formula; system; functional; remark; result
Mg-substituted m-phase HfO2 (P21/c) with a Mg cation fraction of 3.12% and a compensating O-vacancy fraction of 1.56%; clamped to the polar phase's (001) plane at +1% biaxial strain, in its own lowest orientation, one quasi-random Hf31MgO63 cell; r2SCAN+rVV10; -; "Mg effective coordination number 5.8; mean bond distance of Mg to its bonded neighbours 2.124 Å; Hf effective coordination number 6.7; mean bond distance of Hf to its bonded neighbours 2.129 Å; O effective coordination number 3.4; mean bond distance of O to its bonded neighbours 2.130 Å"
a-Al2O3/a-SiO2 stack; "Al atom (bonded to 1 F at 1.74 Å, 3 O at 1.76 to 2.09 Å and 1 Si at 2.40 Å; bonded to the added F; 2.2 Å into the amorphous Al2O3 from the interface) at an O vacancy with added F (charge -1; 1.1 Å into the amorphous Al2O3 from the interface) in a stack"; HSE06; "one small model of the interface; atoms move off their sites"; ground-state intrinsic atomic orbital (IAO) charge on the aluminum atom 1.06 e